1. InGaZnO4 (amorphous), O atom (bonded to 1 Ga and 2 Zn; 2.49 Å from the defect) at an O vacancy holding one H (charge +1; as H on metal; the missing O was bonded to 2 Ga and 2 Zn; nearest metals Zn at 1.7 Å, Ga at 1.7 Å, Ga at 2.3 Å, Zn at 2.6 Å and Zn at 3.6 Å): LAK on r2SCAN geometries (remark: such values missed their lab check; a learned potential made the glass) ¹⁷O QCC (C_Q) 4.08 MHz